Computed values

PbTe in P63/mmc by r2SCAN+rVV10 -> density 8.07 g/cm³, energy above competing phases 21 meV/atom, cohesive energy 3.27 eV/atom [experiment: PbTe (Fm-3m): cohesive energy 465 kJ/mol (heats of formation); PbTe (altaite, Fm-3m): density 8.2 g/cm³]
iron oxyfluoride in #62 by r2SCAN+U -> density 4.40 g/cm³ [experiment: FeOF (rutile, P42/mnm): density 4.56 g/cm³ (X-ray density, X-ray cell)]
InWN2 in #187 by DFT-PBEsol -> density 10.62 g/cm³, energy above competing phases 78 meV/atom, states at Fermi level 0.44 per eV per atom
AuSbS2 in C2/c by DFT (r2SCAN) -> density 5.81 g/cm³, energy above competing phases 26 meV/atom, cohesive energy 3.17 eV/atom
BiTeSe3 in #11 by r2SCAN+rVV10 -> density 6.12 g/cm³, energy above competing phases 127 meV/atom, cohesive energy 2.73 eV/atom, states at Fermi level 0.30 per eV per atom
BaPd5Sb4 in #12 by DFT (r2SCAN) -> density 7.91 g/cm³, energy above competing phases 114 meV/atom, cohesive energy 3.82 eV/atom, states at Fermi level 0.49 per eV per atom
Ta2Nb2C3S2 in #160 by r2SCAN+D4 -> density 8.71 g/cm³, energy above competing phases 52 meV/atom, states at Fermi level 0.21 per eV per atom
Sn2SbO6 in #136 by r2SCAN+rVV10 -> density 6.72 g/cm³, energy above competing phases 110 meV/atom, cohesive energy 4.70 eV/atom, states at Fermi level 0.23 per eV per atom
Cs3SbTe4 in #62 by r2SCAN+rVV10 -> density 4.56 g/cm³, energy above competing phases 7 meV/atom, cohesive energy 2.76 eV/atom
ScRuSb in #131 by DFT (r2SCAN) -> density 7.16 g/cm³, energy above competing phases 185 meV/atom, cohesive energy 4.92 eV/atom, states at Fermi level 0.34 per eV per atom
YTi3O6 in #206 by r2SCAN+U -> density 4.57 g/cm³, energy above competing phases 72 meV/atom
FeCo3Si8 in #221 by DFT (r2SCAN) -> density 5.03 g/cm³, energy above competing phases 54 meV/atom, cohesive energy 5.00 eV/atom, states at Fermi level 0.49 per eV per atom
Fe3GaAsTe3 in #164 by DFT (r2SCAN) -> density 6.22 g/cm³, cohesive energy 3.46 eV/atom, states at Fermi level 0.24 per eV per atom
Nb4SeS3 in #187 by DFT (r2SCAN) -> density 7.02 g/cm³, energy above competing phases 129 meV/atom, cohesive energy 5.61 eV/atom, states at Fermi level 0.69 per eV per atom
CsAsTe in #114 by r2SCAN+rVV10 -> density 4.19 g/cm³, energy above competing phases 49 meV/atom, cohesive energy 2.81 eV/atom
tantalum arsenide in #187 by DFT (r2SCAN) -> density 12.24 g/cm³, energy above competing phases -53 meV/atom, cohesive energy 6.05 eV/atom, states at Fermi level 0.14 per eV per atom
Ga2BiSb2 in R3m by DFT (r2SCAN) -> density 6.35 g/cm³, energy above competing phases 55 meV/atom, cohesive energy 2.74 eV/atom, states at Fermi level 0.12 per eV per atom
Ca4TlPb3 in P4/mmm by DFT (r2SCAN) -> density 6.89 g/cm³, energy above competing phases 16 meV/atom, cohesive energy 2.97 eV/atom, states at Fermi level 0.41 per eV per atom
Mg5Zn3Se16 in R-3 by DFT (r2SCAN) -> density 4.99 g/cm³, energy above competing phases 53 meV/atom, cohesive energy 3.01 eV/atom
LaTiSbO6 in #182 by r2SCAN+U -> density 5.46 g/cm³, energy above competing phases 7 meV/atom
mercury polonide in #58 by r2SCAN+rVV10 -> density 9.57 g/cm³, cohesive energy 1.63 eV/atom, states at Fermi level 0.018 per eV per atom [experiment: HgPo (halite type, Fm-3m): density 11.1 g/cm³]
WMoO6 in #225 by r2SCAN+U -> density 5.72 g/cm³, energy above competing phases 77 meV/atom
GeMoSe4 in P-3m1 by vdW-DF-cx -> density 6.33 g/cm³, energy above competing phases 79 meV/atom, states at Fermi level 0.21 per eV per atom
lithium metatitanate in #70 by r2SCAN+U -> density 3.45 g/cm³, energy above competing phases -55 meV/atom [experiment: Li2TiO3 (β, C2/c): density 3.413 g/cm³ (ceramic, biphasic sample, nominal 20 mol% Li2TiO3 in Li4SiO4, XRD Rietveld refinement)]
Ta2BS2 in #164 by optB86b-vdW -> density 8.79 g/cm³, energy above competing phases 61 meV/atom, states at Fermi level 0.30 per eV per atom
palladium diphosphide in #15 by r2SCAN+rVV10 -> density 5.59 g/cm³, energy above competing phases -161 meV/atom, cohesive energy 4.34 eV/atom [experiment: density 5.631 g/cm³ (monoclinic, single crystal, X-ray density, single-crystal X-ray diffraction)]
yttrium borate in #167 by DFT-PBEsol -> density 4.18 g/cm³, energy above competing phases 67 meV/atom
Ru7Pd5As36 in #147 by DFT (r2SCAN) -> density 6.98 g/cm³, energy above competing phases 20 meV/atom, cohesive energy 3.80 eV/atom, states at Fermi level 0.27 per eV per atom
dysprosium fluorosulfide in #129 by r2SCAN+rVV10 -> density 7.45 g/cm³, energy above competing phases -38 meV/atom [experiment: density 7.31 g/cm³ (tetragonal PbFCl type, X-ray density)]
Co6Ni8CuGa in #139 by DFT (r2SCAN) -> density 9.11 g/cm³, energy above competing phases 69 meV/atom, cohesive energy 4.54 eV/atom, states at Fermi level 0.70 per eV per atom
Fe9Al3S16 in P-4m2 by DFT (r2SCAN) -> density 3.62 g/cm³, energy above competing phases 60 meV/atom, cohesive energy 4.26 eV/atom, states at Fermi level 0.33 per eV per atom
ullmannite-type BiIrSe by DFT (r2SCAN) -> density 12.49 g/cm³, energy above competing phases -73 meV/atom, cohesive energy 4.30 eV/atom [experiment: density 12.82 g/cm³ (pyrite type, 298 K, ordered, X-ray density)]